crystal & system & method & remark & C_Q (e²qQ/h) of ¹⁷O [MHz] \\
\hline
low-density amorphous InGaZnO$_{4}$ (5.24 g/cm³) & O atom (bonded to 3 In and 1 Ga; to 2 In and 1 Ga without the defect; 2.66 Å from the defect) at an O vacancy holding two H (charge +2; as one H on metal and a hydroxyl; the missing O was bonded to 2 In and 1 Ga; nearest metals Ga at 1.8 Å, In at 2.3 Å, In at 2.4 Å, Ga at 3.2 Å and In at 3.4 Å) & LAK on r2SCAN geometries & such values missed their lab check; a learned potential made the glass; the sign means little, as η is near 1 & 2.54 \\